{"compound": "a Ge dangling bond (backed by three O) with added Cl near the interface of nitrided GeO2 on Ge(001)", "system": "5.1 Å into the amorphous GeO2 from interface 1", "method": "r2SCAN meta-GGA", "remark": "one site in one model; shallow levels aren't counted; a lower structure may be missing", "most stable charge state over the full Ge bandgap [e]": 0.00}